DFT results

YHf2N3 in C2/m, C substituting for N (site 1 of 2), 1 in 15 by HSE06 → substitutional energy 1.42 eV
In2Al2PAs3 in Pmm2, No. 25, Ga dopant on an In site (next to 4 As), 1/8 substitution by HSE06 → calculated width of the largest electronic gap close to E_F 1.744 eV, calculated electronic gap between occupied and empty levels 1.744 eV
La2InGa in Fm-3m, (110) surface, 13.5 Å film by rev-vdW-DF2 → calculated band gap E_g 0.00 eV
InGaAs2 in I-42m, Sn substituting for In (site 1 of 2), 1 in 8 by r²SCAN → lattice parameter a 5.916 Å, c 23.57 Å, mean distance between the dopant and its 4 nearest neighbours 2.665 Å, relative change in mean atomic volume 1.046 %
TiSiO4 in Pmmm, No. 47 by LDA+U (remark: doubtful) → conduction-band effective mass 1.12 m_0
K2Li2SSe in P4mm, No. 99, P dopant on a S site, 1/4 substitution by PBEsol → total spin magnetic moment of the cell 1 μB, largest on-site spin moment 0.454 μB
NdCuGa3 in I4mm, No. 107, (100) face, film thickness 4.2 Å by PBEsol (remark: doubtful) → DOS within ~0.2 eV of E_F 1.568 states/eV per atom
ZrSnS2Se2 in C2/m, No. 12, 2D slab, 1 layer thick by HSE06+D3 → calculated lowest direct band-gap energy E_dir 1.683 eV
Sr3RhC3P2N in Pm, No. 6 by PBEsol+DMFT → highest long-lived on-site d-electron moment in the paramagnetic (PM) phase 0.000 μB, highest instantaneous on-site magnetic moment of the d electrons 1.289 μB
Ni3Ge4 in C2/m, (001) surface, 14.0 Å film by HSE06 → work function 4.51 eV
Th2S2SeH2 in R-3m, No. 166, 2D slab, 2 ML by TASK → E_vac − E_CBM 4.02 eV
RaCuB2O5 in C2, No. 5, Au dopant on a Cu site, 1/6 substitution by r²SCAN → lattice parameter a 6.582 Å, unit-cell edge length b 9.264 Å, c 4.184 Å, mean distance between the dopant and its 4 nearest neighbours 2.145 Å, relative change in mean atomic volume 1.325 %